{"formula": "W2S3Se", "sg": "Cm", "case": "2D slab, layer count 1", "xc": "HSE06@PBE", "computed lowest direct bandgap [eV]": 2.437}
{"formula": "(010)-oriented Al4GaSb5 surface", "sg": "Imm2", "case": "film thickness 10.9 Å", "xc": "HSE06@PBE", "computed lowest direct bandgap [eV]": 1.756, "experimental value": "Al0.8Ga0.2Sb (alloy, F-43m): band gap 1.49 eV (300 K, cast ingot, p-type 8.6e17 to 2.8e18 cm-3, optical)"}